r²SCAN gives ZnAlPO in #29 a calculated density of 3.727 g cm⁻³, a mean nearest-neighbor separation of 2.000 Å, a unit cell dimension a of 6.090 Å, a cell parameter along the b axis of 6.971 Å, a cell length c of 5.849 Å and an average Al nearest-neighbor distance of 1.808 Å.

r²SCAN predicts that SrAl2S4 in I422 has a calculated density of 2.708 g cm⁻³, a mean nearest-neighbor separation of 2.388 Å, a unit cell dimension a of 7.497 Å, a cell length c of 5.887 Å and an average nearest-neighbor distance at the 8-coordinate Sr site of 3.174 Å.